Simulation summary

titanium disilicide [Fddd], Mo in solid solution, chemical potentials bounded by the elemental phases or spontaneous vacancy formation, competing compounds not considered; r2SCAN (remark: not checked against measurements); equilibrium interstitial diffusion activation energy Q in the Ti-rich limit, measured from its lowest-energy site 3.80 eV; equilibrium interstitial diffusion activation energy Q in the Si-rich limit, measured from its lowest-energy site 5.39 eV
polar orthorhombic (Pca21) ZrO2 with Y on 6.25% of the cation sites and compensating vacancies on 1.56% of the O sites, clamped to the polar phase's (001) plane at -2% biaxial strain, in its own lowest orientation, one quasi-random Zr30Y2O63 cell; LDA (remark: not checked against measurements); total energy relative to the ferroelectric orthorhombic (Pca2_1) film -25.2 meV per formula unit